## CH3CHCHN(CH3)CH3 adsorbed on Al-terminated θ-CuAl2(001)
r2SCAN+rVV10//rev-vdW-DF2 results
remark: the same calculation in rev-vdW-DF2 missed its lab check on binding energies
harmonic free energy of adsorption at 10 Pa (200 °C): -0.34 eV
harmonic free energy of adsorption at 10 Pa (300 °C): -0.03 eV
harmonic free energy of adsorption at 10 Pa (400 °C): 0.28 eV

## InGaZnO4 quenched into the amorphous state at 3 K ps⁻¹, Zn atom (neighbours O at 1.87, 1.96 and 1.98 Å; nearest metal Ga at 2.78 Å; 1.92 Å from the defect) at an O vacancy (charge +1; the missing O was bonded to 2 In and 1 Zn; nearest metals Zn at 1.9 Å, In at 2.0 Å, In at 2.0 Å, Ga at 3.3 Å and Zn at 3.6 Å)
DFT (r2SCAN) results
remark: a learned potential made the glass; this form is never the stable one in HSE06
net s spin on the atom (in its PAW sphere): 0.016 electrons
net p spin on the atom (in its PAW sphere): 0.021 electrons
net d spin on the atom (in its PAW sphere): 0.012 electrons

## non-crystalline HfO2 with 6.7 surface OH groups per square nanometer, tetrakis(dimethylamido)hafnium adsorbed on a full inhibitor layer of 2,2,6,6-tetramethyl-3,5-heptanedione (enol) (bound by Hthd + OH* → C11H19O2* + H2O; 1.7 per nm²), A = 1.19 nm² per cell
optB88-vdW//r2SCAN+rVV10 results
remark: not checked against measurements; one patch of a glass that a learned potential made
molecular adsorption energy (negative if bound): -0.92 eV

## bare Mo(110), F atom (bonded to Mo; one of 2 alike) of intact adsorbed MoF6, coverage 0.89 per nm²
r2SCAN+rVV10 results
remark: at best metastable, as a reacted form is lower
bond length F-Mo: 1.86 Å
height above the adsorbate-free surface's top heavy atom: 4.5 Å

## amorphous SiO2 between Ru(0001) electrodes with 1.1 more O per nm², Si atom (bonded to 3 O at 1.65 to 1.73 Å and 1 Ru at 2.34 Å; 2.1 Å into the amorphous SiO2 from the electrode's outer plane) in a stack
LAK ΔSCF on r2SCAN geometries results
remark: atoms' shifts narrowly missed their lab check; one small model of the interface; the shift's zero is unsure by a few tenths of an eV; the frozen core made Si's shifts 12% too large in test molecules
core-level Si 2p binding-energy shift (relative to the mean line 3 to 5.5 Å from the metal in the amorphous SiO2): -1.86 eV

## clean Si(100)-p(2×2) buckled-dimer surface after addition of 5.1 HCl per nm², recoil ejection of SiHCl from the surface, T = 0 K, supercell area 1.18 nm², one trajectory following a 6.046 eV outward normal recoil of the whole SiHCl species, with its Si atom 1.93 Å deeper than the topmost atom and 2 Si–Si bonds to the surface
r2SCAN molecular dynamics results
rise of the SiHCl (at 13.68 fs): 0.560 Å
rise of the SiHCl (at 26.87 fs): 1.03 Å
rise of the SiHCl (at 44.47 fs): 1.52 Å
rise of the SiHCl (at 75.27 fs): 2.01 Å
rise of the SiHCl (at 138.68 fs): 2.5 Å
rise of the SiHCl (at 217.17 fs): 3 Å

## α-cristobalite SiO2(101) with 4.9 single silanols per nm², band of the skeletal bend at C bonded to two C and Si (mixed with the C-C stretch of CH bonded to two C; antisymmetric Si-O stretch of O bonded to two Si; one mode per cell) at the reacting site after the step O-H* + SiPh(OMe)3 → O-SiPh(OMe)2* + MeOH, 1.6 nm² cell
rev-vdW-DF2 results
remark: not checked against measurements; the product may have lower forms
infrared intensity (per cell, field normal to the surface): 100 km/mol

## gas-phase abstraction pathway from Ga(C2H5)3 + OH to Ga(C2H4)(C2H5)2 + H2O
transition-state theory with Eckart tunneling on r2SCAN-D4//ωB97X-D3(BJ) results
remark: in ωB97M-V at 300 °C it's limited by collisions, so only an upper bound; overstated, as the saddle lies below the reactants
log10 of the rate constant in cm³ molecule⁻¹ s⁻¹ (100 °C, high-pressure limit): -9.2
log10 of the rate constant in cm³ molecule⁻¹ s⁻¹ (200 °C, high-pressure limit): -9.2
log10 of the rate constant in cm³ molecule⁻¹ s⁻¹ (300 °C, high-pressure limit): -9.2
log10 of the rate constant in cm³ molecule⁻¹ s⁻¹ (400 °C, high-pressure limit): -9.1

## C6H6(ads) on hex. MoSi2(10-11) (Si-term.)
r2SCAN+rVV10//rev-vdW-DF2 results
remark: the same calculation in rev-vdW-DF2 missed its lab check
adsorption energy (negative if bound): -0.51 eV
formation energy (against CH4(g) and H2(g)): 6.76 eV

## surface reaction N2H4* + Br* ⟶ NH2NH* + HBr* on the N/Ti-terminated TiN(100) slab
optB88-vdW//rev-vdW-DF2 results
remark: the same calculation in rev-vdW-DF2 missed its lab check; freeing the products takes more than this barrier; a lower minimum lies just before the saddle; only an estimate, as no saddle converged; a reactant or product has no intact minimum
activation barrier from the separately adsorbed reactants: 1.50 eV

## polar orthorhombic ZrO2 (space group 29) with a cation-site Ce fraction of 12.5%, (001) film, -2% biaxial strain, one Zr28Ce4O64 SQS
r2SCAN+rVV10 results
volume per cation site: 33.97 Å³
mean polar displacement of the anions from their fluorite sites: 0.276 Å
mean in-plane stress (positive if tensile): -9.1 GPa

## a free-standing (111) film of 8 cation layers cut from polar orthorhombic (Pca21) Hf0.5Zr0.5O2, polar axis c, Hf and Zr in alternate planes, with 1 × (F⁻ added on the positive face and O replaced by F on the negative face) per 45 Å² cell
r2SCAN+rVV10 results
remark: not checked against measurements
mean cation Bader charge in cation layer 7 (counted from the polarization's positive face): 2.68 e
mean cation Bader charge in cation layer 8 (counted from the polarization's positive face): 2.66 e

## amorphous Ga2O3, Ga atom (bonded to 5 O at 1.84 to 2.28 Å), defect-free, quenched sample 1
DFT (r2SCAN) results
remark: such values missed their lab check; a learned potential made the glass; the sign means little, as η is near 1
quadrupole coupling C_Q of ⁷¹Ga: -21.5 MHz
field-gradient asymmetry η: 0.95

## elementary step O2* → 2O* on the Ru(10-15) surface
harmonic transition-state theory on rev-vdW-DF2 results
remark: this method missed its lab check on barriers; it probably has a faster way to split
log10 of the forward rate constant in s⁻¹ (200 °C): 13.0
log10 of the forward rate constant in s⁻¹ (300 °C): 13.0
log10 of the forward rate constant in s⁻¹ (400 °C): 13.0
log10 of the backward rate constant in s⁻¹ (300 °C, per site at unit coverages): -17.8
log10 of the reaction probability per collision from the gas (300 °C): 0.0

## cubic gallium arsenide [F-43m, cubic], arsenic vacancy in the gallium core of the 30° Shockley partial, Burgers vector 1/6⟨112⟩, line along ⟨110⟩, glide plane (111), core structure: glide set, with its core atoms paired along the line, one defect per 16.0 Å of line
DFT (r2SCAN) results
remark: not checked against measurements; includes the potential of a charged line, which depends on the cell
transition level above the bulk valence band (+1/-1, at the core): 0.57 eV

## single Ni atom on Se-deficient freestanding monolayer GaSe, one Se atom removed from the top surface
RPBE on r2SCAN+rVV10 geometries results
remark: not checked against measurements; a trap on the path costs more to leave; from below, a trap on the path costs more to leave
barrier to pass through the sheet from where it lands (from above): 1.30 eV
barrier to pass through the sheet from where it lands (from below): 0.21 eV

## asymmetric 52.2° grain boundary (5 -11 3)/(-5 -9 7) (Σ31) in fcc Rh
LAK + Landauer transport results
remark: the same calculation in r2SCAN missed its lab check
specific resistance: 0.383 fΩ m²
mean electron reflection probability (incident from the (5 -11 3) grain): 48.2 %
mean electron reflection probability (incident from the (-5 -9 7) grain): 46.0 %
Landauer conductance per area: 1.228 ×10¹⁵ S/m²

## In-Ga-O in the amorphous phase (In:Ga at. ratio 1:2), Ga atom (neighbours O at 1.82, 1.86 and 1.95 Å; H at 1.58 Å; nearest metal Ga at 2.91 Å; 1.58 Å from the defect) at an O vacancy holding one H (charge 0; as H on metal; the missing O was bonded to 2 Ga; nearest metals Ga at 1.6 Å, Ga at 1.9 Å, Ga at 2.6 Å, In at 3.2 Å and Ga at 3.5 Å)
DFT (r2SCAN) results
remark: a learned potential made the glass; it may ionize in a larger cell; this form is never the stable one in HSE06
net s spin on the atom (in its PAW sphere): -0.008 electrons
net p spin on the atom (in its PAW sphere): 0.006 electrons
net d spin on the atom (in its PAW sphere): 0.017 electrons

## an O vacancy with added 2 F near the interface of amorphous Al2O3 on amorphous InGaZn4O7, 0.4 Å into the amorphous Al2O3 from interface 2
DFT (r2SCAN) results
remark: one site in one model; not checked against measurements
binding energy (positive if bound) relative to 2 free F atoms (charge 0 before and after): 11.13 eV

## conversion of H2O2 and GeF(OH)2(OSiH3) to GeF(OH)2(OOH) and SiH3(OH) in an aqueous medium, in pure water, 1 M undissociated molecules, continuum solvation only
ωB97M-V/C-PCM//B3LYP-D4 results
remark: checked against only a few measurements
Gibbs energy of reaction at 25 °C: 23.7 kJ/mol